Simulation summary

tetragonal CuCdZnAlTe<sub>4</sub> in I-4, no. 82, carriers: electrons by PBEsol, with HSE06's band energies → best-axis electron mobility from a full-matrix-element calculation 1300 cm2/V·s, μ<sub>n</sub> in the basal plane of a hexagonal, trigonal or tetragonal structure 1300 cm2/V·s, electron mobility along the c axis of a tetragonal, trigonal or hexagonal crystal 1200 cm2/V·s, n-type weighted mobility μ<sub>n</sub>(m<sub>d</sub>*/m<sub>0</sub>)^(3/2) 58 cm2/V·s, electron transport lifetime τ<sub>tr</sub> 99 fs, abs(S) at n<sub>e</sub> = 10¹⁸ cm⁻³ (same model) 210 μV/K
AlSi2P in R3m, carriers: electrons by PBEsol, with HSE06's band energies (remark: not converged) → best-axis electron mobility from a full-matrix-element calculation 830 cm2/V·s, μ<sub>n</sub> in the basal plane of a hexagonal, trigonal or tetragonal structure 510 cm2/V·s, electron mobility along the c axis of a tetragonal, trigonal or hexagonal crystal 830 cm2/V·s, n-type weighted mobility μ<sub>n</sub>(m<sub>d</sub>*/m<sub>0</sub>)^(3/2) 750 cm2/V·s, electron transport lifetime τ<sub>tr</sub> 120 fs
Zn2BeSe3 in Cmc21, carriers: electrons by PBEsol, with HSE06's band energies → best-axis electron mobility from a full-matrix-element calculation 630 cm2/V·s, n-type weighted mobility μ<sub>n</sub>(m<sub>d</sub>*/m<sub>0</sub>)^(3/2) 45 cm2/V·s, electron transport lifetime τ<sub>tr</sub> 64 fs, abs(S) at n<sub>e</sub> = 10¹⁸ cm⁻³ (same model) 240 μV/K, percentage of n-type resistivity due to acoustic-phonon scattering, rounded to the nearest 5% 0.00 %, electron density-of-states effective mass (HSE06) 0.18 m_e
stannite CuZn2GaSe4 in I-42m, carriers: electrons by PBEsol, with HSE06's band energies → best-axis electron mobility from a full-matrix-element calculation 1300 cm2/V·s, μ<sub>n</sub> in the basal plane of a hexagonal, trigonal or tetragonal structure 1300 cm2/V·s, μ<sub>e</sub> along c 1200 cm2/V·s, n-type weighted mobility μ<sub>n</sub>(m<sub>d</sub>*/m<sub>0</sub>)^(3/2) 59 cm2/V·s, electron transport lifetime τ<sub>tr</sub> 100 fs, abs(S) at n<sub>e</sub> = 10¹⁸ cm⁻³ (same model) 210 μV/K